Calculated properties

Compound  Symmetry  Case  Functional  Remark  Result
Al3As2Sb  P3m1  -  GGA-PBEsol  doubtful  average electron effective mass 0.10 m_0
scandium niobate  C2/m, No. 12  -  HSE  -  shortest Nb–neighbor distance in the first coordination shell 1.791 Å; maximum first-shell Nb–neighbour separation r_max 2.310 Å
delafossite LaCuO2  -  uniaxial strain ε = +3% along [11-20]  GGA-PBEsol  -  E_strain 5.600 meV/atom; σ_uniaxial (tensile > 0) 3.487 GPa
ordered Mg0.5Cd0.25Zn0.25Se  I-42m, No. 121  -  HSE  without LO-TO splitting  highest phonon wavenumber at q = 0 (without LO–TO splitting) 291 cm⁻¹
ordered FrTlI1.5Br0.5  Pm, No. 6  -  r²SCAN  -  average electron effective mass 0.44 m_0
NaPd3B  P6/mmm, No. 191  -  HSE  -  heat of formation -0.43 eV/atom
HfScCu  I4mm, No. 107  -  GGA-PBEsol  -  elastic stiffness coefficient c13 80.26 GPa; elastic stiffness coefficient c33 134.6 GPa; elastic stiffness coefficient c44 52.41 GPa; isotropically averaged Drude plasma energy 3.483 eV; unscreened plasma energy in the basal plane 3.980 eV; c-axis Drude plasma frequency 2.174 eV
ordered InP0.6As0.4  Imm2, No. 44  -  GFN1-xTB (tight binding)  -  Debye temperature from elastic wave velocities 224.8 K
SnGeSi  P-3m1, No. 164  shear strain of +1.8% between the [11-20] and [1-100] directions  r²SCAN  -  N(E) within ~0.2 eV of E_F 0.023 states/eV per atom; E_strain 1.163 meV/atom; stress in shear 0.805 GPa
VMo3N4  P-6m2, No. 187  shear strain of +3.6% between the [0001] and [1-100] directions  DFT-LDA  -  calculated band gap 0.00 eV
Ca3Sc4O9  R3, No. 146  -  HSE  -  calculated min. direct gap 5.786 eV
CuIn  P63/mmc  -1.5% uniaxial strain along [1-100]  r²SCAN  -  min. optical phonon freq. at Γ (imag. as negative) 103.7 cm⁻¹